Compound, Space group, Case, Functional, Remark, Result
alpha-Al2O3, "R-3c, no. 167", "Y–Zn defect pair (YAl–ZnAl), charge 0, spin 1/2, about C1 symmetry, nucleus: Zn with 5 O at 1.90 to 2.24 Å, part of the defect, 2.42 Å from the atom with the most spin", DD-PBE0 on HSE06 geometries, -, quadrupole coupling eQVzz/h of ⁶⁷Zn 23.7 MHz; net spin on the atom (in its Voronoi cell) 0.009 electrons
amorphous oxide with a metal composition of In:Ga:Zn = 2:1:1, -, "Ga atom (bonded to 4 O; 3.85 Å from the defect) at an O vacancy holding one H (charge +1; as H on metal; the missing O was bonded to 3 In; nearest metals In at 1.9 Å, In at 2.1 Å, In at 2.3 Å, In at 3.1 Å and Ga at 3.3 Å)", HSE06 on r2SCAN geometries, such values missed their lab check; a learned potential made the glass, quadrupole coupling C_Q of ⁷¹Ga 12.3 MHz
a-In-Ga-O (cation ratio In:Ga = 2:1), -, "Ga atom (bonded to 5 O; 3.08 Å from the defect) at an O vacancy (charge +2; the missing O was bonded to 3 Ga; nearest metals Ga at 2.2 Å, Ga at 2.5 Å, Ga at 2.6 Å, Ga at 2.8 Å and Ga at 3.1 Å)", r²SCAN, "not checked against measurements; a learned potential made the glass; the structure isn't a minimum in HSE06; without the cell's charged background, about 0.2 eV higher per unit of positive charge; with the core hole its sign may differ", initial-state Ga 1s binding-energy shift (relative to its element's mean in the defect-free film) 0.08 eV; initial-state Ga 1s binding-energy shift (relative to the same atom without the defect) 0.09 eV
interstitial Si near the interface of SiO2 on Si(001) (model 3), -, "1.0 Å into the amorphous SiO2 from interface 1, bonded to 3 O at charge +2, bonded to 1 H + 3 Si at charge 0", HSE06, one site in one model, "net spin moment (charge state +2) 0.00 μB; length of the Si atom's shortest bond, to O (charge state +2) 1.852 Å; intrinsic atomic orbital (IAO) charge of the Si atom (charge state +2) 0.93 e"
freestanding 1L h-BN, -, "one impact of a neutral 5 eV O atom, incident along the normal, on a line that passes 0.71 Å from B at the top and 0.73 Å from N at the top, slab at 0 K", r2SCAN molecular dynamics, "not checked against measurements; one trajectory, not a mean", "relaxed depth of the O that stays (below the host's highest atom, negative above it) -1.3 Å; number of the slab's bonds left broken (between the atoms that remain, after relaxing) 0.00"
"Al0.67Sc0.33N (wurtzite), Y content 16.7% of cation sites", -, "(0001) film, equibiaxial strain 0%, one SQS realization (Al24Sc16Y8N48), lowest unconstrained path found for polarization switching in 48 f.u.", r2SCAN+rVV10, not checked against measurements, switching barrier 45.6 meV per formula unit
single B atom adsorbed on Al(110), -, -, r2SCAN+rVV10, -, distance to the nearest Al atom (at the easiest hop's saddle) 2.07 Å; height above the clean surface's outermost atom (at the easiest hop's saddle) 0.18 Å; Bader charge (at the easiest hop's saddle) -2.78 e; magnitude of its Hirshfeld spin moment (at the easiest hop's saddle) 0.00 μB
monoclinic HfO2, "P21/c, no. 14", "Mg–S defect pair (MgHf–SO), charge +1, spin 1/2, on the O site with 3 Hf at a mean 2.08 Å, about C1 symmetry, nucleus: Mg with 6 O at 2.00 to 2.47 Å and 1 S at 2.43 Å, part of the defect, 2.43 Å from the atom with the most spin", HSE06, this charge is never the stable one; the isotropic part lacks core polarization, isotropic ²⁵Mg hyperfine coupling a 1.16 MHz; axial ²⁵Mg hyperfine coupling b (A∥ = a + 2b) -0.17 MHz
"Y/Ta co-substituted Pca2₁ HfO2 (Y on 6.25% of cation sites, Ta on 6.25% of cation sites)", -, "(001) film, equibiaxial strain +2%, one SQS realization (Hf28Y2Ta2O64), lowest unconstrained path found for polarization switching in 32 f.u.", HSE06 on r2SCAN+rVV10 geometries, -, calculated band gap (at the transition state) 5.50 eV
Sn_4 on clean TaC(100), -, "lowest-energy geometry found, no chemical reaction with the support", PBEsol, the same calculation in r2SCAN+rVV10 missed its lab check, binding energy per atom against isolated adatoms (positive if bound) 0.07 eV; energy to detach one atom as an isolated adatom 0.06 eV; energy to split into adsorbed clusters of 2 and 2 atoms -0.03 eV
a single Ge adatom on Hf(0001), -, -, PBEsol, -, distance to the nearest Hf atom (at the easiest hop's saddle) 2.61 Å; height above the clean surface's outermost atom (at the easiest hop's saddle) 1.77 Å; magnitude of its Hirshfeld spin moment (at the easiest hop's saddle) 0.00 μB
Si30C10O55H30 model of organosilicate glass (SiCOH) with a methyl-to-silicon ratio of 1:3, -, "reaction Si-CH3 + H2S → Si-SH + CH4 of one molecule with one Si-CH3 bond, one bond chosen as representative, 1.84 Å long, coordination 3 O + 1 C at the attacked Si and 3 H + 1 Si at the leaving C, angles to the bond at that C 110°, 111°, 111°", rev-vdW-DF2 on r2SCAN+rVV10 geometries, not checked against measurements; the glass is a bond-switching model, energy of the molecule beside the bond before it reacts (relative to the free gas and the empty glass) -0.34 eV